At the r2SCAN+rVV10 level, the reaction Zr-O + HBr → Zr-Br + H-O of one molecule with one Zr-O bond in amorphous ZrO2 (at one 1.96 Å bond picked for a low transition state, with the attacked Zr bonded to 6 O, and the leaving O to 2 Zr at an angle of 146° to the bond, with the molecule beside it, before it reacts) (remark: a learned potential made the glass; other bonds change too) shows a distance from the attacked Zr to the leaving O of 2.08 Å, a distance from the attacked Zr to the molecule's Br of 2.99 Å, a distance from the molecule's Br to the transferred H of 1.44 Å and a distance from the leaving O to the transferred H of 2.10 Å.